Simulation summary

Q: What does r²SCAN give for Ga₅PAs₃Sb(010) (No. 44) (4.0 Å thick layer)?
A: The electron affinity χ is 3.7 eV.

Q: What does HSE06 give for the (112̄0) face of barium bismuth oxide (BaBi₂O₆) (No. 162) (5.6 Å thick layer)?
A: The electron affinity χ is 5.4 eV.

Q: What does HISS give for the (001) face of lead cadmium sulfide (Pb₄CdS₅) (No. 87) (8.8 Å thick layer)?
A: The electron affinity χ is 3.1 eV.

Q: What does LDA give for a 2D sheet of diantimony trisulfide (Sb₂S₃) (No. 11) (2-layer)?
A: The electron affinity χ is 4.2 eV.